Calculated properties

When a film, in (110) orientation, of Sc4PdIn3 (about 9 Å thick, orientation given in the ordered crystal's axes, with gallium in place of the outermost indium) is calculated with HSE06, the vacuum work function is 3.59 eV.
We ran HSE06 on the (001) face of Ti2Ta2C3 in C2/m (d_slab = 10.4 Å) and found that its electronic DOS in a window of about ±0.2 eV centered on the Fermi energy is 0.303 states/eV per atom.